Simulation summary

- ferroelectric o-phase (Pca21) Hf0.5Zr0.5O2 (001) layer between two grounded Ti-terminated TiN (111) contacts, 8 cation planes thick, ordered alloy, rock-salt TiN strained to fit the film, abrupt single-domain model, polarization counted from cubic fluorite, with 1 O removed for each outermost cation at its top interface, polarized toward the top interface: PBEsol with a finer k-mesh on r²SCAN+rVV10 geometries (remark: not checked against measurements; an energy is sensitive to spin; the reference film became distorted at an interface; includes any change in the interface's reconstruction) O extraction energy from the stoichiometric interface (μ_O from O2 at 0 K, no correction applied) 5.38 eV per O removed
- a free-standing (-101) film of 8 cation layers cut from monoclinic (P21/c) HfO2, with 5 H2O taken up on each face per 35 Å² cell: r²SCAN+rVV10 (remark: not checked against measurements; some molecules are loosely bound and turn easily; sensitive to the arrangement of H) interplanar spacing of cation planes 1 and 2, indexed from the surface with the higher vacuum energy level 1.889 Å, interplanar spacing of cation planes 2 and 3, indexed from the surface with the higher vacuum energy level 1.993 Å, interplanar spacing of cation planes 3 and 4, indexed from the surface with the higher vacuum energy level 1.971 Å, interplanar spacing of cation planes 4 and 5, indexed from the surface with the higher vacuum energy level 1.962 Å, interplanar spacing of cation planes 5 and 6, indexed from the surface with the higher vacuum energy level 1.972 Å, interplanar spacing of cation planes 6 and 7, indexed from the surface with the higher vacuum energy level 2.017 Å
- SiH4 on AlN(10-10) with NH2 on all top Al sites and H on all top N sites, one per site, coverage 1.08 per nm², intact: rev-vdW-DF2//r²SCAN+rVV10 (remark: not checked against measurements) binding energy to the surface (negative if bound) -0.20 eV
- the reaction Si3H8* + Cl* → SiH3SiH2SiH2* + HCl* on Si-terminated ZrSi2(021) (axes c < a < b): r²SCAN+rVV10//rev-vdW-DF2 (remark: not checked against measurements; a pose with a barely broken bond is lower) reaction energy E_rxn, non-interacting separate adsorbates 0.58 eV
- HCl/GaN(10-10) with Ga–F capping on every top Ga and N–H capping on every top N, coverage 1.01 per nm², reacted: split into Cl (on Ga) and HF (with F from the surface, unbound), 1 Cl-H bond opened: rev-vdW-DF2//r²SCAN+rVV10 (remark: not checked against measurements; other products may be lower) E_ads for reactive adsorption from the gas phase (negative if exothermic) -0.77 eV
- bare Mo(110) versus amorphous Si3N4 with surface densities of 4.3 nm⁻² NH2 and 4.3 nm⁻² NH, initial uptake of MoCl5 after the inhibitor diethyl disulfide (100 Pa; a full layer wherever it stays), precursor at 10 Pa: transition-state theory on r²SCAN+rVV10 (no better than guessing on published processes) (remark: this method missed its lab check on sticking probabilities; first steps on ideal surfaces, not a film's selectivity; one patch of a glass that a learned potential made; the slab has a lower form; this approach missed its lab check on selectivity; uptake on Mo(110) is rough; uptake on Si3N4 may be too high) lg of the substrate-to-substrate uptake rate ratio, Mo(110) divided by Si3N4, T = 250 °C 0.0, lg of the substrate-to-substrate uptake rate ratio, Mo(110) divided by Si3N4, T = 400 °C 0.1, lg of the substrate-to-substrate uptake rate ratio, Mo(110) divided by Si3N4, T = 550 °C 0.5
- In-Ga-O in the amorphous phase (In:Ga at. ratio 1:5), Ga atom (bonded to 6 O; 3.63 Å from the defect) at an O vacancy holding one H (charge +1; as H on metal; the missing O was bonded to 1 In and 3 Ga; nearest metals Ga at 2.0 Å, In at 2.3 Å, Ga at 2.4 Å, Ga at 2.9 Å and In at 3.6 Å): LAK on r²SCAN geometries (remark: such values missed their lab check; a learned potential made the glass) C_Q(⁷¹Ga) 12.8 MHz
- the gas-phase dissociation CuH(acac) → Cu(acac) + H, acac: acetylacetonato: ωB97M-V//ωB97X-D3(BJ) (remark: not checked against measurements; the double hybrid and the other functionals disagree) BDE(0 K) 1.87 eV